Substitutional hafnium on the scandium site (14-fold site) in Sc₄PtPd₂Zn (R3̄m) (substituted fraction x = 1/16) was studied in r2SCAN+SOC (remark: doubtful: it includes the strain energy of another functional's geometry), where its substitutional energy equals 0.6 eV. Within GAM, a (0001) slab of Fr₂ThI₆ (P3̄m1) (slab thickness = 13.7 Å) is found to have a surface energy per unit area of 0.0 J/m2.